m-hafnium oxide, bromine atom occupying an oxygen lattice site (Br_{O}), on the O site with 3 Hf neighbours at a mean 2.08 Å, net spin 0 μB at charge +5 and 1 μB at charge +4 by HISS (remark: it has rearranged away from the named sites; a lower electronic state was found; one charge is never the lowest (negative U); an unsure charge correction; such values missed their lab check) → vertical photoluminescence energy for electron capture at charge +5 3.44 eV
free pair of neutral fluorine and potassium atoms, lowest electronic state found, head-on collision, by centre-of-mass energy by scalar-relativistic ωB97M-V (remark: not checked against measurements) → distance of closest approach r0 at E = 1 eV 1.477 Å, distance of closest approach r0 at E = 3 eV 1.412 Å, distance of closest approach r0 at E = 10 eV 1.249 Å, distance of closest approach r0 at E = 30 eV 1.011 Å, distance of closest approach r0 at E = 100 eV 0.767 Å, distance of closest approach r0 at E = 300 eV 0.575 Å
hcp Ca [P63/mmc] by RPBE (remark: not checked against measurements) → ρλ along the a axis at constant λ 21.1 ×10⁻¹⁶ Ω m², c-axis ρ₀λ figure of merit in the constant-mean-free-path approximation 14.8 ×10⁻¹⁶ Ω m², ρλ averaged over directions at constant λ 18.4 ×10⁻¹⁶ Ω m²
hexagonal gallium nitride, cadmium atom occupying a gallium lattice site (Cd_{Ga}), charge -1, no free-carrier scattering, 1e20 defects/cm³, averaged over directions by HSE06 (partly with r²SCAN force constants) + T-matrix and Boltzmann transport (remark: the same calculation in r2SCAN missed its lab check on dopants that give free carriers) → lattice thermal conductivity κL at 300 K in the mass-only approximation for defect scattering 176 W/m·K
initially bare anatase TiO2(101), after adsorbing 7.8 HF per nm², 1.16 nm² cell by r²SCAN+rVV10 (remark: a rebuilt layer, which a real surface needn't reach) → HOMO level of the slab's upper half relative to vacuum -8.06 eV, lowest empty level of the top half of the slab, measured from vacuum -5.34 eV
atomic F coadsorbed with 11.6 preadsorbed C atoms per nm² on Mo(110), 1.12 nm² cell by optB88-vdW//rev-vdW-DF2 (remark: the same calculation in rev-vdW-DF2 missed its lab check on clean surfaces; the surface itself rearranges; the layer rearranges into a lower form than its reference; the search may have missed a lower arrangement of the layer; may include a further rebuilding of the surface) → adsorption energy, with more negative values meaning stronger binding -5.55 eV, ΔΔE_ads vs. clean surface (positive = weaker binding) -0.37 eV
oxidation of the Ge–Ge bond in the germanium cluster model GeHF2–GeH3 by HO2⁻ in aqueous solution, 3 further explicit waters, etchant at 1 mol/L, multistep oxidation by PBE0-D3(BJ)/SMD//B3LYP-D4 (remark: this method missed its lab check; ωB97M-V's barriers for Ge and SiGe are far above those from measured etch rates) → ΔG‡(25 °C, largest rise from reactants or any earlier minimum, incl. off-path) 79.3 kJ mol⁻¹, log₁₀(k_TST/s⁻¹) per bond (25 °C, [etchant] = 1 M) -1.1
otherwise H-saturated Si(001)(2×1) containing rebonded SB steps, reaction Ge2H6(g) → GeH3* + GeH3* (dissociative adsorption) at the two atoms of the upper terrace's last dimer (bare Si and bare Si), 4.73 nm² cell by HSE06-D3(BJ)//r²SCAN+rVV10 (remark: r2SCAN+rVV10 missed its lab check on barriers; other bonds change too; the product isn't quite the equation's) → activation energy for the back reaction 1.42 eV
rock salt Al0.83Sc0.17N with Lu on 2.08% of the cation sites, stress-free, one quasi-random Al39Sc8LuN48 cell by r²SCAN (remark: not checked against measurements) → lattice parameter a 4.152 Å
pentamolybdenum trisilicide [I4/mcm, no. 140], randomly distributed Si vacancies, 6.2 per 100 lattice sites, or 17% of the Si sites by PBEsol → typical dNN(Si–Si) 3.26 Å, typical distance d(Si–Mo) to the closest Mo atom 2.50 Å, typical dNN(Mo–Mo) 2.65 Å
gas-phase reaction GeCl3(NEtMe) → GeHCl3 + MeN=CHMe by r²SCAN-D4//PBE0-D3(BJ) (remark: not checked against measurements) → one-step enthalpic barrier at 298 K 250.8 kJ mol⁻¹
pseudomorphic Au on Nb(110) by r²SCAN+rVV10 (remark: this method missed its lab check on wetting) → energy cost per film atom of growing monolayer 1 from strain-free bulk metal (negative when wetting is favoured) -0.74 eV, energy cost per atom of growing monolayer 2 from strain-free bulk metal -0.11 eV, energy cost per atom of growing monolayer 3 from strain-free bulk metal 0.07 eV, difference in surface energy between the 1 ML-covered and clean substrate, film atoms referenced to the bulk metal -1.56 J m-2, Eb per atom at 1 ML vs. free atoms (positive = bound) 4.56 eV, energy of the substrate-capped first monolayer relative to the uncapped overlayer, per film atom 0.90 eV
2H-tungsten disulfide [P63/mmc, no. 194], iridium atom occupying a tungsten lattice site (Ir_{W}) by HSE06 (remark: spin-orbit coupling matters here, and is left out; less sure for a partly filled d or f shell) → (+/0) thermodynamic transition level above the valence band edge 0.30 eV, (+/0) thermodynamic transition level below the conduction band edge 1.29 eV, (0/-) thermodynamic transition level above the valence band edge 0.72 eV, (0/-) thermodynamic transition level below the conduction band edge 0.87 eV
bare α-Al2O3(0001), etch step CCl4(g) → CCl3 (near the surface, with no covalent bond to it) + Cl (on 1 Al), where the CCl3 is held as a cation (CCl4 breaking its C-Cl bond), 1.37 nm² cell by HSE06-D3(BJ)//r²SCAN+rVV10 (remark: not checked against measurements) → energy of adsorption before the reaction step (negative if bound) -0.84 eV
O_i defect in a TiN(111)/a-HfO2/TiN(111) capacitor stack with an added O areal density of 5.2 nm⁻², 2.5 Å inside the electrode from interface 1, 8.6×10¹³ per cm² by PBEsol (remark: one site in one model; only metastable here) → oxygen Bader charge -1.16 e
dissociative electron attachment to gas-phase Ge(SH)3 producing Ge(SH)2⁻ and SH by ωB97M-V//ωB97X-D3(BJ) (remark: not checked against measurements) → thermodynamic threshold energy at 0 K 0.39 eV